Simulation summary

Within MS0, MgZrFe4 [F-43m] is found to have a formation energy per atom of -0.11 eV/atom. Within r²SCAN, In2Ga2AlP5 [Imm2] (remark: without LO-TO splitting) is found to have a highest phonon wavenumber at q = 0 (without LO–TO splitting) of 432 cm⁻¹. Mg₅C [R-3m] was studied in r²SCAN+D3(BJ), where its lowest ω_opt(Γ) (< 0 if imaginary) equals 77.19 cm⁻¹. EuLiSF [P4/nmm] was studied in HSE06, where its net magnetization equals 1.75 μB/atom. Within PBEsol, CuInSiS₄ [I-4] (+1% (001) biaxial strain) is found to have an energy relative to the unstrained structure of 0.564 meV per atom and an average in-plane stress (tensile positive) of 0.426 GPa. In₂C₃N₆ [C2/m] (-3% uniaxial deformation along [100]) was studied in evGW0@PBEsol, where its calculated E_gap equals 3.11 eV. Y₂ZnIn₃ [Cm] (fixed Ca₂ZnIn₃ cell) was studied in PBEsol, where its electronic DOS in a window of about ±0.2 eV centered on the Fermi energy equals 0.578 states/eV per atom, its directionally averaged bare plasma frequency equals 3.513 eV and its bulk resistivity × MFP, directional mean equals 20.59 10⁻¹⁶ Ω m². Cu₂AlBSe₄ [I-4] (-1.5% uniaxial deformation along [001]) was studied in HSEsol, where its lowest ω_opt(Γ) (< 0 if imaginary) equals 67.18 cm⁻¹. TiMo₂Sn [Ama2] was studied in HSE03, where its calculated E_gap equals 0.00 eV. Within r²SCAN+D3(BJ)-ATM, SrCO₃ [R3m] (-1% uniaxial deformation along [1-100]) is found to have a lowest ω_opt(Γ) (< 0 if imaginary) of 152.4 cm⁻¹, an average ε∞ of 2.736 and a long-wavelength refractive index n∞ averaged over polarisation directions of 1.654. In the lab, unstrained SrCO3 (aragonite type, Pnma) shows a refractive index of 1.62 (average over the principal directions). ordered Y₂S₂.₅Te₀.₅ [C2/m] was studied in PBEsol, where its G_VRH equals 23.17 GPa, its Hill-averaged Young's modulus equals 57.65 GPa, its isotropic Poisson ratio (VRH) equals 0.244, its polycrystalline longitudinal elastic wave velocity vl equals 4.126 km s⁻¹ and its transverse acoustic velocity vT in polycrystalline form equals 2.400 km s⁻¹. Within BEEF-vdW, PdAgO₂ [Pmmm] (-1% (001) biaxial strain) is found to have an electronic DOS in a window of about ±0.2 eV centered on the Fermi energy of 0.507 states/eV per atom, a Fermi velocity averaged over the Fermi surface of 2.946 10⁵ m/s, an energy relative to the unstrained structure of 1.364 meV per atom and an average in-plane stress (tensile positive) of -1.318 GPa.